As1 K1 Se3 Tl1 [Pmmn, orthorhombic] by r2SCAN+rVV10 => zz component of the As electric-field-gradient tensor in its principal axis system 10.4 ×10²¹ V/m², electric field gradient asymmetry η at the arsenic nucleus 0.55, absolute value of the nuclear quadrupole coupling constant of arsenic 78.2 MHz, highest pure quadrupole resonance frequency of arsenic 41.1 MHz
Nb1 Sc1 [P2_1/m, monoclinic] by r2SCAN => Sc 3d electron count per atom (filled states) 1.8, occupied Sc 3d band center relative to the Fermi level -1.40 eV, Nb 4d electron count per atom (filled states) 4.4, occupied Nb 4d band center relative to the Fermi level -1.62 eV
F2 Ge1 S1 [Pnna, orthorhombic] by r2SCAN+rVV10 => bulk elastic modulus 12 GPa
Au2 Ba6 Pt1 S1 [R3, rhombohedral] by r2SCAN => zz component of the S electric-field-gradient tensor in its principal axis system -0.33 ×10²¹ V/m², electric field gradient asymmetry η at the sulfur nucleus 0.00, absolute value of the nuclear quadrupole coupling constant of sulfur 0.560 MHz, highest pure quadrupole resonance frequency of sulfur 0.280 MHz
Rh4 Sn1 Ti3 [Pmma, orthorhombic], tin-119 Mössbauer spectra by r2SCAN => Sn Mössbauer isomer shift with respect to CaSnO3 or SnO2 1.30 mm/s, ΔE_Q(Sn) 0.18 mm/s, zz component of the Sn electric-field-gradient tensor in its principal axis system -1.95 ×10²¹ V/m², electric field gradient asymmetry η at the tin nucleus 0.82
Cu1 Sc5 Se4 [I4/m, tetragonal] by r2SCAN => average QTAIM charge of Cu -1.97 e, average QTAIM charge of Sc 1.58 e, average QTAIM charge of Se -1.48 e
Ti6C2ON3 [C2/m] by r2SCAN => C46 11.6 GPa
α-K2Hg3Sn2S8 by r2SCAN+rVV10 => calculated minimum direct band gap with spin-orbit coupling 2.23 eV
Cl6 K2 Li1 V1 [Fm-3m, cubic] by r2SCAN+U => formation energy per atom -1.92 eV atom⁻¹
C8H6ClF3N2O4 [P-1, triclinic] by r2SCAN+rVV10 => C44 7.3 GPa, C55 3.8 GPa, C66 2.3 GPa, C14 -2.3 GPa, C15 -1.2 GPa, C16 -1.3 GPa
In1 W1 Zr2 [P4/mmm, tetragonal] by r2SCAN => Re ε_r at 633 nm wavelength 12, imaginary dielectric function ε_2(633 nm) 22
Ag3 Br2 F6 Ti1 [C2/m, monoclinic] by r2SCAN => Ag 4d electron count per atom (filled states) 9.8, occupied Ag 4d band center relative to the Fermi level -2.24 eV, Ti 3d electron count per atom (filled states) 1.7, occupied Ti 3d band center relative to the Fermi level -4.97 eV, Br 4p electron count per atom (filled states) 5.4, occupied Br 4p band center relative to the Fermi level -2.47 eV